We ran RPBE//rev-vdW-DF2 on SiIN(C(CH$_3$)(NCH$_3$))(CH$_3$)* → Me-amd* + SiI* on the Si-terminated NiSi$_2$(111) surface (Me-amd: N,N'-dimethylacetamidinate) (remark: not checked against measurements) and found that its reaction energy with each species adsorbed separately is -0.15 eV.
We ran HSE06-D3(BJ)//r²SCAN+rVV10 with a ωB97M-V cluster correction on the reaction H* + H* → H2(g) (recombinative desorption) at the two atoms of one dimer (Ge-H and Sn-H) on hydrogen-passivated germanium (001) surface with 2×1 periodicity (2.56 nm² supercell) (remark: not checked against measurements; the surface rearranged as it relaxed) and found that its energy change of reaction, final state = separated products is 1.17 eV, its reaction energy to the adsorbed products, before desorption is 1.07 eV and its energy of desorption of the gaseous product is 0.10 eV.
We ran rev-vdW-DF2//r²SCAN+rVV10 on the reaction SiH3CH3(g) → SiH2CH3* + H* (dissociative adsorption; SiH2CH3 goes to the Ga atom and H to the Ge atom) at the two atoms of one dimer (bare Ge and bare Ga) on clean Ge(001)-(2×1) (2.56 nm² supercell) (remark: not checked against measurements; one fragment hasn't reached its own site; other bonds change too) and found that its energy change on going from the separated reactants to the product is 0.08 eV.
When NH$_3$* → NH$_2$* + H* on the Al-terminated Al$_3$Ta(110) surface is calculated with rev-vdW-DF2 (remark: not checked against measurements), the reaction energy with each species adsorbed separately is -0.28 eV.